Simulation summary

[r2SCAN+rVV10 shifted to the HSE06 gap] rhombohedral Rb₃UNp₃S₈ (space group R3̄m): n(0) = 2.41, ε_inf = 5.80, refractive index n (λ = 589 nm) = 2.41, Δn (long-wavelength limit) = 0.506, birefringence (λ = 589 nm) = 0.423, direct absorption edge (α = 1 μm⁻¹) = 1.35 eV
[r2SCAN+rVV10 shifted to the HSE06 gap] InTeS (space group P21/c): n(0) = 3.27, ε_inf = 10.7, refractive index n (λ = 589 nm) = 4.51, Δn (long-wavelength limit) = 0.458, birefringence (λ = 589 nm) = 1.834, direct absorption edge (α = 1 μm⁻¹) = 1.09 eV
[r2SCAN+rVV10 shifted to the HSE06 gap] orthorhombic InSbS₃ (space group Pnma): n(0) = 2.92, ε_inf = 8.52, refractive index n (λ = 589 nm) = 3.28, Δn (long-wavelength limit) = 0.183, birefringence (λ = 589 nm) = 0.247, direct absorption edge (α = 1 μm⁻¹) = 2.29 eV
[r2SCAN+rVV10 shifted to the HSE06 gap] monoclinic GeSi₂As₃ (space group C2/m): n(0) = 3.28, ε_inf = 10.8, refractive index n (λ = 589 nm) = 3.82, Δn (long-wavelength limit) = 0.166, birefringence (λ = 589 nm) = 0.112, direct absorption edge (α = 1 μm⁻¹) = 1.70 eV
[r2SCAN shifted to the HSE06 gap] monoclinic TlIn(SeO₄)₂ (space group C2/m): n(0) = 1.78, ε_inf = 3.18, refractive index n (λ = 589 nm) = 1.82, Δn (long-wavelength limit) = 0.056, birefringence (λ = 589 nm) = 0.060, Abbe coefficient = 34
[r2SCAN shifted to the HSE06 gap] pavonite (AgBi₃S₅): n(0) = 3.49, ε_inf = 12.2, refractive index n (λ = 589 nm) = 4.44, Δn (long-wavelength limit) = 0.244, birefringence (λ = 589 nm) = 0.505, direct absorption edge (α = 1 μm⁻¹) = 1.68 eV
[r2SCAN+rVV10 shifted to the HSE06 gap] tetragonal KLiPa₂Se₅ (space group I4/mcm): n(0) = 3.58, ε_inf = 12.8, refractive index n (λ = 589 nm) = 2.67, Δn (long-wavelength limit) = 1.447, birefringence (λ = 589 nm) = 0.004, direct absorption edge (α = 1 μm⁻¹) = 0.76 eV
[r2SCAN+rVV10 shifted to the HSE06 gap] orthorhombic DySBr (space group Pmmn): n(0) = 2.12, ε_inf = 4.50, refractive index n (λ = 589 nm) = 2.21, Δn (long-wavelength limit) = 0.116, birefringence (λ = 589 nm) = 0.153, Abbe coefficient = 18
[r2SCAN shifted to the HSE06 gap] orthorhombic CaGeS₂ (space group Pmc2₁): n(0) = 3.09, ε_inf = 9.53, refractive index n (λ = 589 nm) = 3.40, Δn (long-wavelength limit) = 0.626, birefringence (λ = 589 nm) = 0.905, direct absorption edge (α = 1 μm⁻¹) = 1.11 eV
[r2SCAN+U+rVV10 shifted to the HSE06 gap] CdMnCl4 (space group R-3m): n(0) = 1.83, ε_inf = 3.35, refractive index n (λ = 589 nm) = 1.86, Δn (long-wavelength limit) = 0.040, birefringence (λ = 589 nm) = 0.043, Abbe coefficient = 39
[r2SCAN+rVV10 shifted to the HSE06 gap] monoclinic Na₂HgZrSe₄ (space group P2/m): n(0) = 2.94, ε_inf = 8.63, refractive index n (λ = 589 nm) = 3.81, Δn (long-wavelength limit) = 0.521, birefringence (λ = 589 nm) = 1.509, direct absorption edge (α = 1 μm⁻¹) = 1.12 eV
[r2SCAN+rVV10 shifted to the HSE06 gap] monoclinic Rb₂Ag₂USe₄ (space group C2/m): n(0) = 2.36, ε_inf = 5.56, refractive index n (λ = 589 nm) = 2.55, Δn (long-wavelength limit) = 0.186, birefringence (λ = 589 nm) = 0.291, direct absorption edge (α = 1 μm⁻¹) = 2.49 eV
[r2SCAN+rVV10 shifted to the HSE06 gap] K2NiTe2 (space group Immm): n(0) = 2.42, ε_inf = 5.88, refractive index n (λ = 589 nm) = 2.71, Δn (long-wavelength limit) = 0.740, birefringence (λ = 589 nm) = 1.116, direct absorption edge (α = 1 μm⁻¹) = 2.71 eV
[r2SCAN+rVV10 shifted to the HSE06 gap] monoclinic K₂MgPa₂Se₆ (space group C2/m): n(0) = 2.18, ε_inf = 4.77, refractive index n (λ = 589 nm) = 2.33, Δn (long-wavelength limit) = 0.177, birefringence (λ = 589 nm) = 0.270, direct absorption edge (α = 1 μm⁻¹) = 2.21 eV
[r2SCAN+rVV10 shifted to the HSE06 gap] monoclinic AlICl₆ (space group P2₁): n(0) = 1.92, ε_inf = 3.68, refractive index n (λ = 589 nm) = 2.00, Δn (long-wavelength limit) = 0.241, birefringence (λ = 589 nm) = 0.288, Abbe coefficient = 15
[r2SCAN+rVV10 shifted to the HSE06 gap] rhombohedral Y₃Ag₄ScS₈ (space group R3̄m): n(0) = 2.59, ε_inf = 6.72, refractive index n (λ = 589 nm) = 2.77, Δn (long-wavelength limit) = 0.094, birefringence (λ = 589 nm) = 0.133, direct absorption edge (α = 1 μm⁻¹) = 3.02 eV
[r2SCAN shifted to the HSE06 gap] pyrochlore Bi₂Ti₂O₇: n(0) = 2.58, ε_inf = 6.63, refractive index n (λ = 589 nm) = 2.72, Abbe coefficient = 14, direct absorption edge (α = 1 μm⁻¹) = 3.93 eV, calculated absorption onset energy minus bandgap = 0.02 eV
[r2SCAN+rVV10 shifted to the HSE06 gap] triclinic Sm₆NiBr₁₀ (space group P1̄): n(0) = 2.82, ε_inf = 7.98, refractive index n (λ = 589 nm) = 1.99, Δn (long-wavelength limit) = 0.229, birefringence (λ = 589 nm) = 0.310, direct absorption edge (α = 1 μm⁻¹) = 0.72 eV
[r2SCAN shifted to the HSE06 gap] trigonal CaRhF₆ (space group P312): n(0) = 1.63, ε_inf = 2.67, refractive index n (λ = 589 nm) = 1.70, Δn (long-wavelength limit) = 0.020, birefringence (λ = 589 nm) = 0.017, direct absorption edge (α = 1 μm⁻¹) = 2.37 eV
[r2SCAN shifted to the HSE06 gap + SOC] tetragonal NaBiWMoO₈ (space group I4̄): n(0) = 2.23, ε_inf = 4.98, refractive index n (λ = 589 nm) = 2.32, Δn (long-wavelength limit) = 0.060, birefringence (λ = 589 nm) = 0.072, Abbe coefficient = 18
[r2SCAN+rVV10 shifted to the HSE06 gap] CH4Co2O7P2 (space group C2/c): n(0) = 1.64, ε_inf = 2.69, refractive index n (λ = 589 nm) = 1.65, Δn (long-wavelength limit) = 0.009, birefringence (λ = 589 nm) = 0.011, Abbe coefficient = 64
[r2SCAN+rVV10 shifted to the HSE06 gap] tetragonal Ba₂Ca₂P₂S (space group I4/mmm): n(0) = 2.75, ε_inf = 7.58, refractive index n (λ = 589 nm) = 3.22, Δn (long-wavelength limit) = 0.167, birefringence (λ = 589 nm) = 0.078, direct absorption edge (α = 1 μm⁻¹) = 1.21 eV
[r2SCAN shifted to the HSE06 gap] monoclinic LiBa₃TcO₆ (space group C2/c): n(0) = 2.26, ε_inf = 5.09, Δn (long-wavelength limit) = 0.230, birefringence (λ = 589 nm) = 1.679, direct absorption edge (α = 1 μm⁻¹) = 1.66 eV, calculated absorption onset energy minus bandgap = 0.20 eV
[r2SCAN shifted to the HSE06 gap] tetragonal OsGa₃ (space group P4₂/mnm): n(0) = 3.73, ε_inf = 13.9, refractive index n (λ = 589 nm) = 4.45, Δn (long-wavelength limit) = 0.161, birefringence (λ = 589 nm) = 0.560, direct absorption edge (α = 1 μm⁻¹) = 1.55 eV
[r2SCAN shifted to the HSE06 gap] RbVO3 (space group Pbcm): n(0) = 1.84, ε_inf = 3.38, refractive index n (λ = 589 nm) = 1.88, Δn (long-wavelength limit) = 0.142, birefringence (λ = 589 nm) = 0.146, Abbe coefficient = 26
[r2SCAN shifted to the HSE06 gap] triclinic Ra₂CrN₃ (space group P1̄): n(0) = 2.56, ε_inf = 6.56, refractive index n (λ = 589 nm) = 2.81, Δn (long-wavelength limit) = 0.373, birefringence (λ = 589 nm) = 0.531, direct absorption edge (α = 1 μm⁻¹) = 1.84 eV
[r2SCAN shifted to the HSE06 gap] rhombohedral NdBN₂ (space group R3̄c): n(0) = 2.39, ε_inf = 5.69, refractive index n (λ = 589 nm) = 2.48, Δn (long-wavelength limit) = 0.084, birefringence (λ = 589 nm) = 0.088, Abbe coefficient = 19
[r2SCAN+rVV10 shifted to the HSE06 gap] monoclinic TbAg(C₂O₄)(SO₄)·H₂O (space group C2/m): n(0) = 1.68, ε_inf = 2.84, refractive index n (λ = 589 nm) = 1.71, Δn (long-wavelength limit) = 0.134, birefringence (λ = 589 nm) = 0.139, Abbe coefficient = 47
[r2SCAN+U shifted to the HSE06 gap] ErNiNpO6 (space group P-31c): n(0) = 2.22, ε_inf = 4.93, refractive index n (λ = 589 nm) = 2.34, Δn (long-wavelength limit) = 0.128, birefringence (λ = 589 nm) = 0.159, direct absorption edge (α = 1 μm⁻¹) = 2.55 eV
[r2SCAN+U shifted to the HSE06 gap] Suzuki phase Na₆MnCl₈: n(0) = 1.61, ε_inf = 2.59, refractive index n (λ = 589 nm) = 1.63, Abbe coefficient = 46, direct absorption edge (α = 1 μm⁻¹) = 6.11 eV, calculated absorption onset energy minus bandgap = 0.66 eV
[r2SCAN+U shifted to the HSE06 gap] triclinic CoV₃Sb₂(PO₄)₆ (space group P1): n(0) = 1.92, ε_inf = 3.68, refractive index n (λ = 589 nm) = 1.70, Δn (long-wavelength limit) = 0.099, birefringence (λ = 589 nm) = 0.170, direct absorption edge (α = 1 μm⁻¹) = 1.51 eV
[r2SCAN shifted to the HSE06 gap] monoclinic BiPtO₃ (space group P2₁/m): n(0) = 2.88, ε_inf = 8.32, refractive index n (λ = 589 nm) = 3.21, Δn (long-wavelength limit) = 0.024, birefringence (λ = 589 nm) = 0.072, direct absorption edge (α = 1 μm⁻¹) = 2.32 eV